Computed values

## elementary step SiClI* → SiCl* + I* at the Co/Si-terminated (110) surface of CoSi2
optB88-vdW//rev-vdW-DF2 results
remark: not checked against measurements
energy change of the surface reaction, each species adsorbed on its own: -0.48 eV

## the reaction CH3CH2CH2* → CH3CH2CH* + H* on Al-terminated Ni2Al3(10-11)
RPBE//rev-vdW-DF2 results
remark: not checked against measurements
energy change of the surface reaction, each species adsorbed on its own: 0.02 eV

## the reaction CH3NCH2* → CH3NCH* + H* on Al/Ru-terminated RuAl(110)
rev-vdW-DF2 results
remark: not checked against measurements
energy change of the surface reaction, each species adsorbed on its own: -0.57 eV

## surface reaction HCO_ads → CH_ads + O_ads on single-crystal Rh(100)
r2SCAN+rVV10//rev-vdW-DF2 results
remark: not checked against measurements
energy change of the surface reaction, each species adsorbed on its own: -0.30 eV

## HI(ads) → H(ads) + I(ads) over Ru(0001) at 2.9 nm⁻² CH2CHCH2 precoverage, surface cell area 1.02 nm²
r2SCAN+rVV10//rev-vdW-DF2 results
remark: not checked against measurements
energy change of the surface reaction, each species adsorbed on its own: -2.59 eV

## the reaction AlCl2I* → AlCl2* + I* on Al-terminated NiAl(100)
r2SCAN+rVV10//rev-vdW-DF2 results
remark: this method puts whole depositions too far uphill
energy change of the surface reaction, each species adsorbed on its own: -0.13 eV

## SiH2I2(ads) → SiHI2(ads) + H(ads) on Si-terminated Mo3Si(110), PF3-precovered at 3.7 nm⁻², surface cell area 1.35 nm²
rev-vdW-DF2 results
remark: not checked against measurements; the layer rearranges into a higher form than its reference, and a lower one may exist; an adsorbed state may be short-lived
energy change of the surface reaction, each species adsorbed on its own: -0.33 eV

## surface reaction CH3C(CH)OH_ads → CH3C(C)OH_ads + H_ads on single-crystal Ir(100)
rev-vdW-DF2 results
remark: not checked against measurements
energy change of the surface reaction, each species adsorbed on its own: -0.54 eV

## the reaction Hf(N(CH3)2)3(NH)* → Hf(N(CH3)2)2(NH)* + N(CH3)2* on Hf/N-terminated HfN(100)
optB88-vdW//rev-vdW-DF2 results
remark: this method puts whole depositions too far uphill
energy change of the surface reaction, each species adsorbed on its own: 0.47 eV

## cyclo[C(CH3)CH2CH2CH2CH2](ads) → cyclo[C(CH3)CH2CH2CH2CH](ads) + H(ads) on Si-terminated HfSi(210) (axis convention b < c < a)
optB88-vdW//rev-vdW-DF2 results
remark: not checked against measurements
energy change of the surface reaction, each species adsorbed on its own: -0.03 eV